Relaxed structures from a DFT study of the In vacancy at the In core of the 90° Shockley partial in InP (F-43m)

They can include metastable forms and reference structures, such as a clean host or a free molecule. Learned potentials proposed many of the starting structures, and made any amorphous part.

The defect in the dipole's cell (In287P288, charge +2, net moment 1 μB), relaxed in r2SCAN:
575
Lattice="20.4103 -20.5032 0.021 22.9027 20.5032 -0.0398 0 0 16.707" pbc="T T T"
In 23.637 -16.649 0.013
P 16.283 -14.087 0.017
In 18.704 -13.235 0.014
P 11.42 -10.666 0.035
P 18.678 -10.673 0.011
In 13.844 -9.798 0.009
P 21.141 -7.257 0.003
In 16.342 -6.396 0.005
In 30.71 -6.423 0.016
In 8.996 -6.324 0.04
P 30.789 -3.857 0.006
P 37.706 -3.927 0.001
In 11.455 -3.212 0.021
In 3.992 -2.971 0.023
In 18.931 -2.983 -0.005
P 3.614 -0.427 0.048
P 19.274 -0.439 -0.005
P 36.885 2.939 -0.001
In 24.463 3.871 -0.017
In 39.3 3.856 -0.021
P 17.391 6.39 -0.014
P 24.589 6.429 -0.009
P 31.879 6.363 0.044
In 34.305 7.248 0.002
In 19.79 7.257 -0.016
In 27.014 7.279 0.002
P 19.828 9.813 -0.002
P 27.066 9.848 -0.001
In 15.046 10.626 0.02
In 22.226 10.687 -0.011
In 29.488 10.711 0.017
P 22.192 13.249 -0.012
P 29.482 13.293 0.001
In 17.4 14.027 -0.006
In 24.597 14.108 -0.014
P 24.484 16.669 -0.028
In 19.653 17.497 -0.026
P 8.948 -3.702 0.052
In 14.205 0.478 0.114
In 31.861 3.781 0.115
P 15.014 13.174 0.081
In 8.675 0.471 0.233
In 33.194 -3.082 0.289
P 33.943 -0.61 0.906
In 11.473 0.416 1.192
P 36.017 -0.626 1.748
P 11.414 2.956 1.919
P 29.461 -10.699 2.048
P 30.042 -0.49 2.004
P 22.903 -0.42 2.05
In 25.355 0.451 1.987
In 40.88 0.453 2.042
In 6.768 3.908 2.023
In 13.75 3.911 2.004
In 9.081 7.259 1.975
P 22.889 20.068 2.043
P 17.637 -17.503 2.096
In 20.047 -16.643 2.099
P 19.917 -14.09 2.099
P 27.091 -14.055 2.064
In 15.031 -13.266 2.107
In 22.32 -13.232 2.09
P 15.037 -10.682 2.105
P 22.288 -10.676 2.089
In 31.865 -9.898 2.07
In 10.21 -9.779 2.128
In 17.467 -9.825 2.102
In 24.685 -9.808 2.083
P 31.852 -7.361 2.082
P 17.521 -7.256 2.105
P 24.723 -7.255 2.083
P 10.236 -7.183 2.127
In 12.69 -6.377 2.092
In 19.95 -6.401 2.093
In 27.124 -6.411 2.076
P 27.228 -3.854 2.071
P 5.252 -3.812 2.119
P 12.807 -3.782 2.086
P 20.095 -3.84 2.095
In 36.524 -3.14 2.104
In 22.521 -2.964 2.076
In 29.626 -3.033 2.09
In 15.311 -2.935 2.078
P 15.672 -0.411 2.058
In 4.802 0.447 2.132
In 18.104 0.426 2.081
P 4.41 2.987 2.082
P 18.438 2.97 2.06
P 25.685 2.997 2.057
In 35.546 3.719 2.086
In 20.847 3.848 2.065
In 28.146 3.826 2.071
P 35.508 6.319 2.078
P 13.823 6.444 2.052
P 20.976 6.404 2.073
P 28.231 6.395 2.083
In 30.667 7.235 2.136
In 16.227 7.251 2.076
In 23.382 7.278 2.078
P 16.242 9.797 2.103
P 23.431 9.839 2.08
P 30.701 9.822 2.105
In 18.633 10.659 2.087
In 25.843 10.698 2.085
P 18.594 13.213 2.092
P 25.823 13.263 2.078
In 20.98 14.089 2.077
In 28.237 14.129 2.093
P 20.857 16.647 2.062
In 23.244 17.517 2.057
In 34.233 -6.538 2.216
In 7.661 -2.897 2.196
P 7.266 -0.366 2.23
P 33.031 2.888 2.253
P 34.175 -4 2.41
In 32.349 0.419 2.649
P 12.034 -0.381 3.752
In 28.815 0.43 4.037
In 37.107 0.431 3.998
In 10.298 3.934 4.008
In 28.259 -9.869 4.138
P 26.421 -0.431 4.125
P 39.597 -0.429 4.065
In 14.497 0.43 4.146
P 14.874 2.977 4.094
P 22.044 2.987 4.146
In 17.278 3.831 4.149
In 39.298 3.844 4.138
In 24.471 3.855 4.145
P 10.261 6.47 4.077
In 12.655 7.291 4.138
In 19.655 17.531 4.138
P 21.238 -17.515 4.189
In 23.629 -16.644 4.183
P 16.278 -14.097 4.192
P 23.511 -14.095 4.179
In 18.7 -13.243 4.187
In 25.9 -13.233 4.163
P 11.419 -10.683 4.209
P 18.679 -10.682 4.186
P 25.859 -10.686 4.166
In 13.839 -9.794 4.198
In 21.093 -9.825 4.179
P 21.141 -7.266 4.177
P 28.257 -7.328 4.159
P 13.881 -7.208 4.204
In 30.669 -6.587 4.176
In 16.327 -6.371 4.194
In 23.547 -6.395 4.169
In 9.021 -6.278 4.222
P 30.647 -4.064 4.161
P 37.719 -3.898 4.205
P 16.438 -3.805 4.206
P 23.684 -3.839 4.164
P 9.047 -3.671 4.234
In 3.958 -2.988 4.197
In 18.902 -2.966 4.181
In 26.09 -2.979 4.157
In 11.569 -2.87 4.163
P 3.573 -0.443 4.184
P 19.258 -0.423 4.19
In 1.158 0.44 4.164
In 21.713 0.44 4.152
P 29.343 2.95 4.182
P 36.858 2.975 4.155
P 7.902 3.123 4.15
P 17.389 6.388 4.166
P 24.595 6.418 4.158
P 31.872 6.351 4.248
In 34.305 7.229 4.173
In 19.788 7.251 4.164
In 27.017 7.275 4.167
P 12.646 9.827 4.156
P 19.826 9.807 4.171
P 27.07 9.845 4.169
In 15.056 10.618 4.199
In 22.222 10.68 4.17
In 29.492 10.717 4.187
P 22.184 13.239 4.166
P 29.503 13.301 4.175
In 17.404 14.049 4.185
In 24.585 14.096 4.164
P 24.459 16.654 4.15
In 31.842 3.77 4.336
P 15.036 13.156 4.258
In 8.216 0.613 4.372
In 32.933 -3.118 4.488
P 32.251 -0.629 5.128
In 10.903 0.63 5.769
P 30.168 -0.626 5.946
P 36.143 -0.494 6.145
P 11.415 3.086 6.13
P 29.457 -10.666 6.233
In 29.589 -3.122 6.235
P 22.89 -0.423 6.244
In 40.845 0.44 6.163
In 25.313 0.464 6.236
P 18.453 2.976 6.235
P 25.661 3.007 6.245
In 20.866 3.843 6.236
In 13.828 3.886 6.206
In 28.108 3.853 6.242
P 13.828 6.432 6.22
P 20.986 6.403 6.248
In 9.067 7.297 6.173
In 23.392 7.269 6.248
P 20.853 16.661 6.232
In 23.241 17.529 6.237
P 22.887 20.081 6.216
P 17.612 -17.512 6.272
In 20.028 -16.655 6.276
P 19.909 -14.099 6.277
P 27.087 -14.049 6.262
In 15.073 -13.222 6.287
In 22.314 -13.242 6.271
P 15.055 -10.651 6.289
P 22.283 -10.685 6.268
In 31.862 -9.864 6.269
In 10.213 -9.782 6.298
In 17.483 -9.813 6.276
In 24.681 -9.82 6.254
P 17.533 -7.251 6.272
P 24.713 -7.268 6.258
P 31.855 -7.327 6.288
P 10.231 -7.191 6.304
In 19.958 -6.398 6.266
In 27.117 -6.445 6.252
In 12.663 -6.305 6.29
P 27.194 -3.891 6.255
P 5.212 -3.845 6.282
P 20.102 -3.841 6.259
P 12.733 -3.713 6.295
In 7.625 -2.961 6.301
In 22.525 -2.967 6.254
In 36.522 -3.043 6.278
In 15.236 -2.905 6.3
P 15.543 -0.358 6.347
In 4.651 0.446 6.298
In 18.033 0.439 6.274
P 4.391 2.994 6.256
In 35.642 3.844 6.287
In 6.751 3.914 6.262
P 28.219 6.414 6.264
P 35.557 6.406 6.265
In 16.229 7.259 6.257
In 30.653 7.259 6.313
P 16.245 9.804 6.288
P 23.43 9.83 6.255
P 30.696 9.835 6.281
In 18.64 10.657 6.26
In 25.842 10.682 6.258
P 18.604 13.208 6.265
P 25.807 13.245 6.252
In 20.983 14.101 6.251
In 28.219 14.099 6.257
In 34.248 -6.52 6.361
P 7.044 -0.449 6.368
P 33.219 2.943 6.435
P 34.203 -3.976 6.483
In 33.853 0.466 6.822
P 10.521 -0.461 8.046
In 29.107 0.441 8.188
In 37.381 0.408 8.183
In 10.272 3.968 8.22
In 25.898 -13.19 8.343
P 25.881 -10.644 8.343
In 28.284 -9.808 8.325
P 28.311 -7.255 8.343
In 23.553 -6.388 8.348
P 16.47 -3.828 8.346
P 23.694 -3.827 8.343
In 18.92 -2.974 8.348
In 26.102 -2.953 8.336
In 11.284 -2.923 8.293
P 19.276 -0.433 8.329
P 26.611 -0.421 8.25
P 39.778 -0.443 8.301
In 21.703 0.447 8.32
P 7.935 3.011 8.323
P 22.044 2.992 8.331
P 29.377 2.982 8.31
P 14.995 3.11 8.309
In 17.373 3.913 8.331
In 24.466 3.867 8.334
In 39.303 3.854 8.338
P 24.586 6.423 8.345
P 10.251 6.495 8.266
P 17.438 6.452 8.342
In 12.659 7.284 8.304
In 19.831 7.292 8.34
P 12.655 9.817 8.324
In 22.241 10.702 8.344
P 22.195 13.261 8.342
In 17.407 14.038 8.349
In 24.598 14.113 8.342
P 24.475 16.672 8.327
In 19.66 17.503 8.331
P 21.234 -17.518 8.365
In 23.623 -16.647 8.367
P 16.286 -14.088 8.377
P 23.519 -14.092 8.358
In 18.707 -13.236 8.37
P 11.418 -10.666 8.392
P 18.682 -10.674 8.366
In 13.836 -9.778 8.378
In 21.096 -9.817 8.358
P 21.144 -7.257 8.356
P 13.881 -7.193 8.37
In 8.951 -6.378 8.393
In 16.332 -6.385 8.358
In 30.713 -6.423 8.368
P 30.791 -3.857 8.359
P 37.712 -3.918 8.356
P 8.867 -3.817 8.403
In 3.98 -2.974 8.379
P 3.613 -0.425 8.449
In 1.161 0.435 8.374
P 36.887 2.94 8.356
P 31.878 6.362 8.399
In 34.305 7.249 8.357
In 27.008 7.266 8.355
P 19.845 9.842 8.352
P 27.05 9.829 8.353
In 15.053 10.645 8.376
In 29.469 10.679 8.371
P 15.019 13.191 8.437
P 29.444 13.247 8.354
In 8.178 0.456 8.45
In 14.516 0.604 8.52
In 31.859 3.78 8.468
In 33.197 -3.082 8.643
P 33.943 -0.609 9.26
In 12.017 0.677 9.746
P 36.017 -0.623 10.103
In 25.355 0.453 10.338
P 11.416 3.108 10.289
P 27.086 -14.049 10.42
In 22.326 -13.234 10.449
P 22.293 -10.678 10.442
P 29.452 -10.658 10.415
In 31.866 -9.886 10.431
In 24.69 -9.808 10.435
P 31.854 -7.35 10.441
P 24.726 -7.255 10.434
In 19.95 -6.397 10.444
In 27.127 -6.412 10.428
In 12.663 -6.242 10.428
P 27.229 -3.854 10.423
P 20.096 -3.836 10.442
P 12.734 -3.63 10.364
In 22.522 -2.959 10.427
In 29.627 -3.032 10.442
In 15.285 -2.921 10.419
P 30.04 -0.489 10.356
P 22.903 -0.414 10.4
In 40.899 0.453 10.413
P 4.4 2.979 10.433
P 18.486 2.984 10.421
P 25.687 2.999 10.412
In 35.547 3.722 10.441
In 28.148 3.828 10.426
In 6.745 3.914 10.378
In 20.883 3.86 10.428
In 13.786 3.985 10.355
P 35.508 6.322 10.434
P 20.994 6.417 10.433
P 28.234 6.397 10.438
P 13.845 6.507 10.408
In 9.059 7.312 10.356
In 16.254 7.286 10.428
In 23.397 7.287 10.436
P 23.438 9.848 10.437
In 18.647 10.677 10.442
In 25.848 10.705 10.44
P 18.602 13.229 10.448
P 25.825 13.271 10.434
In 20.989 14.099 10.435
In 28.239 14.135 10.443
P 20.866 16.657 10.421
In 23.254 17.524 10.421
P 22.916 20.076 10.436
P 17.645 -17.503 10.455
In 20.055 -16.645 10.462
P 19.923 -14.092 10.455
In 15.03 -13.261 10.463
P 15.038 -10.675 10.461
In 10.217 -9.764 10.483
In 17.469 -9.82 10.454
P 17.522 -7.251 10.453
P 10.241 -7.169 10.476
P 5.246 -3.801 10.478
In 36.527 -3.137 10.46
In 7.661 -2.904 10.517
P 15.813 -0.424 10.483
In 4.845 0.445 10.537
In 18.211 0.432 10.467
In 30.67 7.24 10.492
P 16.254 9.826 10.459
P 30.707 9.826 10.46
In 34.236 -6.532 10.574
P 33.03 2.89 10.607
P 7.337 -0.35 10.698
P 34.177 -3.994 10.766
In 32.348 0.421 11.001
P 12.087 -0.185 12.242
P 39.594 -0.43 12.419
In 28.814 0.433 12.39
In 37.105 0.433 12.352
P 14.906 2.992 12.422
In 10.255 3.998 12.367
P 10.26 6.517 12.446
P 16.281 -14.097 12.543
P 23.515 -14.101 12.538
In 18.703 -13.242 12.539
In 25.899 -13.229 12.523
P 18.682 -10.681 12.536
P 25.858 -10.682 12.523
In 28.253 -9.853 12.51
In 13.834 -9.763 12.539
In 21.096 -9.824 12.53
P 21.143 -7.264 12.527
P 28.254 -7.315 12.52
P 13.872 -7.166 12.517
In 30.668 -6.582 12.534
In 16.33 -6.366 12.542
In 23.549 -6.393 12.521
P 30.646 -4.06 12.516
P 16.443 -3.804 12.537
P 23.684 -3.836 12.515
In 18.909 -2.963 12.528
In 26.091 -2.977 12.509
In 11.559 -2.75 12.488
P 26.42 -0.428 12.479
In 14.604 0.446 12.543
In 21.752 0.445 12.525
P 22.059 2.994 12.515
P 29.344 2.953 12.538
P 36.86 2.976 12.509
P 7.886 3.152 12.504
In 17.303 3.846 12.495
In 39.301 3.844 12.493
In 24.483 3.863 12.506
P 17.399 6.398 12.517
P 24.603 6.426 12.518
In 34.307 7.238 12.528
In 12.663 7.305 12.501
In 19.797 7.26 12.519
In 27.025 7.286 12.523
P 12.65 9.838 12.518
P 19.832 9.815 12.527
P 27.079 9.858 12.524
In 22.229 10.689 12.526
In 29.501 10.735 12.537
P 22.195 13.248 12.523
P 29.518 13.323 12.525
In 17.407 14.05 12.543
In 24.597 14.109 12.523
P 24.48 16.668 12.513
In 19.656 17.532 12.496
P 21.256 -17.516 12.55
In 23.649 -16.652 12.553
P 11.421 -10.671 12.565
In 9.037 -6.249 12.562
P 37.721 -3.897 12.561
P 9.067 -3.634 12.571
In 3.981 -2.97 12.567
P 3.665 -0.418 12.618
P 19.31 -0.426 12.586
In 1.223 0.443 12.552
P 31.875 6.357 12.604
In 15.06 10.623 12.558
P 15.038 13.16 12.616
In 31.843 3.775 12.69
In 32.932 -3.116 12.844
In 8.463 0.707 12.815
P 32.248 -0.627 13.482
P 10.885 0.661 13.907
P 30.166 -0.624 14.3
P 11.344 2.832 14.342
P 36.135 -0.496 14.494
In 40.845 0.441 14.511
In 13.766 3.775 14.528
In 9.067 7.305 14.549
P 17.618 -17.51 14.625
In 20.036 -16.655 14.63
P 19.909 -14.098 14.631
P 27.089 -14.035 14.625
In 15.073 -13.219 14.631
In 22.315 -13.241 14.625
P 22.282 -10.684 14.622
P 29.457 -10.661 14.6
P 15.055 -10.647 14.621
In 31.863 -9.864 14.63
In 17.485 -9.813 14.624
In 24.679 -9.818 14.61
P 17.535 -7.252 14.619
P 24.71 -7.266 14.613
P 31.854 -7.327 14.646
In 19.961 -6.4 14.617
In 27.113 -6.439 14.612
In 12.679 -6.301 14.619
P 27.191 -3.886 14.611
P 5.273 -3.802 14.645
P 20.105 -3.843 14.609
P 12.765 -3.668 14.599
In 29.586 -3.12 14.59
In 22.529 -2.968 14.608
In 36.519 -3.044 14.632
In 7.679 -2.865 14.628
In 15.29 -2.9 14.644
P 22.908 -0.425 14.617
In 25.326 0.466 14.598
P 4.421 2.985 14.623
P 18.441 2.975 14.595
P 25.669 3.01 14.605
In 20.857 3.845 14.598
In 35.642 3.845 14.638
In 6.767 3.931 14.634
In 28.113 3.86 14.599
P 13.79 6.343 14.565
P 20.984 6.404 14.606
P 28.225 6.423 14.619
P 35.558 6.408 14.616
In 16.193 7.209 14.606
In 23.392 7.276 14.605
P 16.229 9.765 14.641
P 23.439 9.838 14.611
P 30.703 9.851 14.634
In 18.624 10.636 14.615
In 25.852 10.7 14.612
P 18.599 13.191 14.619
P 25.834 13.266 14.608
In 20.978 14.093 14.606
In 28.248 14.137 14.609
P 20.854 16.655 14.587
In 23.243 17.526 14.593
P 22.885 20.077 14.559
In 10.219 -9.766 14.653
P 10.242 -7.163 14.652
In 34.246 -6.521 14.717
P 15.559 -0.362 14.748
In 4.861 0.449 14.717
In 18.047 0.438 14.65
In 30.657 7.271 14.668
P 34.2 -3.978 14.838
P 33.219 2.945 14.788
P 7.325 -0.345 14.851
In 33.849 0.467 15.175
In 29.112 0.442 16.544
In 37.374 0.407 16.529
P 26.619 -0.422 16.611
P 39.766 -0.449 16.641
In 10.274 3.851 16.55
P 10.276 6.401 16.588
P 21.243 -17.515 16.718
P 23.518 -14.092 16.712
In 25.895 -13.186 16.702
P 25.878 -10.641 16.701
In 21.093 -9.817 16.71
In 28.282 -9.808 16.688
P 28.309 -7.256 16.701
P 13.893 -7.215 16.697
In 23.55 -6.39 16.703
P 16.482 -3.838 16.703
P 23.693 -3.829 16.699
In 26.101 -2.952 16.692
In 1.165 0.438 16.703
In 21.701 0.445 16.684
P 7.925 2.97 16.681
P 14.883 2.977 16.652
P 22.038 2.991 16.689
P 29.38 2.983 16.664
In 17.276 3.839 16.679
In 12.661 7.247 16.652
P 12.653 9.784 16.675
